HSE06 predicts that the Al2 In3 P1 Sb4(11$\bar{2}$0) surface (R3m) (4.4-Å-thick slab) has a valence band maximum below the vacuum level of 5.47 eV.
GGA-PBEsol gives the (100) surface of La2PtGa (P21/m) (11.4 Å film) a calculated band-gap energy of 0.00 eV.